Simulation summary

orthorhombic YTe2 (Immm, No. 71) | r2SCAN+rVV10 | formation energy from the elements: -1.40 eV/atom
rhombohedral In3Se4 (R-3m, No. 166) | DFT (r2SCAN) | formation energy from the elements: -0.65 eV/atom
Na4Fe3Ge3O12(O3) (P-4) | r2SCAN+U | formation energy from the elements: -1.68 eV/atom
tetragonal silicon monophosphide (P42/m, No. 84) | DFT (r2SCAN) | formation energy from the elements: -0.12 eV/atom; vs observed: SiP (Cmc21): formation enthalpy -15 kcal/mol
orthorhombic CuTa3O8 (Pmma, No. 51) | r2SCANh | formation energy from the elements: -2.72 eV/atom
CaDy14SnS24 (R3) | DFT (r2SCAN) | formation energy from the elements: -2.24 eV/atom
NbOsSb (F-43m) | DFT (r2SCAN) | formation energy from the elements: -0.39 eV/atom
rhombohedral Ti2Te2S (R-3m, No. 166) | r2SCAN+rVV10 | formation energy from the elements: -1.14 eV/atom